DFT results

r2SCAN gives TiAl2Si (space group P42/mmc) a shear modulus of 103 GPa and a Young's modulus of 243 GPa.

r2SCAN gives NaCrSnO4 (space group Pmc21) a bulk modulus of 148 GPa.

r2SCAN predicts that the (0001) surface plane of Mg2Ni2Ta2O9 (space group P-3c1) has a surface energy of 1.13 J/m2.

r2SCAN gives the (131) surface plane of LaNi4Ru (space group Cmmm) a surface energy of 1.85 J/m2.

r2SCANh gives Mg3Zn12SnSe16 (space group I-43m) a net moment of 0.00 μB/atom.

r2SCAN+rVV10 predicts that Zr3Ti3ZnSb (space group R3) has a volume of 19.1 Å³/atom.

r2SCAN gives Sr7ZnIr16O48 (space group Cm) a net moment of 0.00 μB/atom.

r2SCAN+rVV10 predicts that Ag10Te (space group I4/mmm) has a volume of 18.8 Å³/atom.